Calculated properties

WC predicts that WPd4 (I4/m) has a DOS within ~0.2 eV of EF of 0.750 states/eV per atom. MACE-MPA-0 (machine-learned potential) predicts that a (1 0 0)-oriented surface of Cu2RhTi (I4/mmm) (5.3 Å slab) has a γ_surf of 1.93 J m-2. DFT-PBEsol gives Ga on the Co site (Ga_Co) in Al2CuCo2 (R-3m) (on 1 of 14 sublattice sites) a DOS within ~0.4 eV of EF of 0.942 states/eV per atom, a spin polarisation in the vicinity of the Fermi level of -30.81 % and a highest spin magnetic moment among all atomic sites of 0.985 μB. DFT-r2SCAN predicts that a neutral Zr vacancy in Zr2PtGa3 (P63/mmc) (36-atom cell) has an average nearest-neighbor outward relaxation at the defect site of -0.013 angstrom and a max. displacement of host atoms of 0.205 angstrom. DFT-r2SCAN predicts that neutral B at an interstitial site (B_i) in Al3CoHf2 (P63/mmc) (36-atom cell, μi = μi(pure element)) (remark: doubtful) has an energy of formation of 0.96 eV. EAM (force field) predicts that a (1 1 0)-oriented surface of Ni7Pt2Co2 (C2/m) (9.7 Å slab) has a γ_surf of 2.53 J m-2. DFT-PBEsol predicts that Br on the At site (Br_At) in Ca2SbAt (R-3m) (on 1 of 7 sublattice sites) has a substitutional energy of -0.64 eV. DFT-PBEsol predicts that a (0 0 1)-oriented surface of Al6Au2Pd (Immm) (19.0 Å slab) has a work function of 4.64 eV. DFT-r2SCAN gives a (1 1 0)-oriented surface of AlCuNiZr (F-43m) (6.5 Å slab) a DOS within ~0.2 eV of EF of 0.631 states/eV per atom. DFT-r2SCAN predicts that B substituting for C in Mg2Ti4CN (P-3m1) (1 in 4) has a substitutional energy of 1.52 eV. PET-OMat-S (machine-learned potential) predicts that BaYCuSe3 (P21/m) has a Hill shear modulus of 21.57 GPa, an isotropic Young's modulus in the Voigt–Reuss–Hill (VRH) scheme of 55.48 GPa, a Poisson's ratio (Hill) of 0.286, a polycrystalline longitudinal elastic wave velocity vl of 3.685 km/s, a speed of sound (shear waves, polycrystal) of 2.017 km/s and an elastic Debye temperature θD of 221.8 K. PBEsol+DMFT predicts that a neutral Ta vacancy in TaFePt2 (P4/mmm) (32-atom cell) has a long-time d-shell moment in the paramagnet (maximum over sites) of 1.780 μB and a largest instantaneous d-shell magnetic moment of 2.320 μB. MS1 predicts that a (1 0 0)-oriented surface of Ruddlesden-Popper barium orthostannate (I4/mmm) (6.2 Å slab) (remark: doubtful: it includes the strain energy of another functional's geometry) has a γ_surf of 0.91 J m-2. DFT-HSE06 predicts that TaMg2N3 (C2/m) has a calculated widest gap in the density of states around EF of 2.150 eV and a calculated E_LUMO − E_HOMO of 2.150 eV. DFT-r2SCAN predicts that a neutral missing Al atom (v_Al) in Al2In3As5 (C2/m) (supercell of 30 atoms) has a DOS within ~0.4 eV of EF of 0.478 states/eV per atom. MS2 predicts that a (010)-cut slab of KCNS (with a thickness of about 13 Å) has an electron affinity (EA) of 1.50 eV. DFT-HSE06 predicts that HgCdTl4Si2Te8 (P-42m) has a calculated band gap of 1.22 eV. MVS predicts that Pb substituting for Sr in SrH2O2 (Pnma) (1 in 8) has a calculated widest gap in the density of states around EF of 4.314 eV and a calculated E_LUMO − E_HOMO of 4.314 eV. DFT (LDA) predicts that VBa3O6 (Cmc21) has a highest spin magnetic moment among all atomic sites of 0.469 μB. DFT-PBEsol predicts that CrMn2Si (Fm-3m) has a DOS within ~0.2 eV of EF of 0.863 states/eV per atom and an average band velocity magnitude at EF of 2.244 10⁵ m/s. WC predicts that Cu on the Pd site (Cu_Pd) in PdK2F3Cl (Amm2) (on 1 of 4 sublattice sites) has a calculated E_LUMO − E_HOMO of 0.791 eV. DFT-PBEsol predicts that Hf substituting for Zr (site 1 of 2) in Zr3N2 (C2/m) (1 in 21) has a DOS within ~0.4 eV of EF of 0.447 states/eV per atom. DFT-r2SCAN gives Cu on the Mg site (Cu_Mg) (site 2 of 2) in Zn3CdMg2Te6 (P1) (on 1 of 4 sublattice sites) a substitutional energy of 2.45 eV. GFN1-xTB (tight binding) predicts that Sn4Ge10SiC (P1) has a Hill shear modulus of 25.41 GPa, an isotropic Young's modulus in the Voigt–Reuss–Hill (VRH) scheme of 64.88 GPa, a max. Γ phonon freq. (computed cell) of 564.7 1/cm, a ΔE_mix vs. Cm Sn2Ge5Si and Cm Sn2Ge5C of 9.779 meV atom⁻¹, a Poisson's ratio (Hill) of 0.277 and a hardness (Vickers, empirical estimate) of 3.836 GPa. DFT-r2SCAN gives Bi on the Te site (Bi_Te) (next to 6 Li and 3 Na) in LiNaTe (P-62m) (on 1 of 9 sublattice sites) a lattice parameter a of 7.463 angstrom, a c of 4.621 angstrom, an average of the 9 shortest interatomic distances from the doping site of 3.085 angstrom and a lattice volume change on a per-atom basis of 0.713 %. DFT-PBEsol gives Ga3Ni9B2C (P-3m1) a ΔEf of -0.20 eV per atom. GW (G0W0@r2SCAN) predicts that Mg on the Sr site (Mg_Sr) (8-fold site) in tristrontium tungstate (Sr3WO6) (P21/c) (Mg doping level: 16.7%) has a calculated widest gap in the density of states around EF of 5.016 eV and a calculated E_LUMO − E_HOMO of 5.016 eV. DFT (LDA) predicts that a 2D sheet of Hf2S3Se (Pm) (4 ML) has a calculated band gap of 0.75 eV. DFT-r2SCAN predicts that a neutral missing Cu atom (v_Cu) in PtCuSb (F-43m) (24-atom cell, μi = μi(pure element)) has an energy of formation of 0.24 eV. DFT-HSE06 predicts that Pt on the Cu site (Pt_Cu) (next to 7 Cu, 4 Ga and 1 Ge) in GaCu4Ge (Imma) (Pt doping level: 12.5%) has a DOS within ~0.4 eV of EF of 0.199 states/eV per atom. HISS gives a (10-10)-oriented surface of AlZnAg2Y4 (R-3m) (5.8 Å slab) a DOS within ~0.2 eV of EF of 0.580 states/eV per atom. DFT (LDA) predicts that a (110)-cut slab of copper gallium telluride (CuGaTe2) (~8 Å thick, outermost Te replaced by Se) has a calculated band gap of 0.97 eV.